crystal  space group  case  theory  remark  result
orthorhombic Fe<sub>3</sub>Se  Cmcm  -  SevenNet-0 (machine-learned potential)  doubtful: it relaxed to a cell whose proportions differ from the given one's by over 8%; without LO-TO splitting  maximum zone-center phonon frequency (no LO-TO splitting) 310 1/cm
hexagonal NiCo<sub>2</sub>SiGe  P-6m2  at a pressure of 12 GPa  DFT (PBEsol)  -  V/N 11 Å3/atom
monoclinic PbNbP<sub>2</sub>O<sub>8</sub>  C2/m  in the BaNbP<sub>2</sub>O<sub>8</sub> lattice  HSE06 hybrid DFT  doubtful: a missing or small moment may come from starting with too little spin, or none  average DOS within approximately ±0.4 eV of the Fermi level 0.176 states/eV per atom
cubic Cu<sub>3</sub>GeN  Pm-3m  -  DFT (PBEsol)  -  formation energy 0.3 eV per atom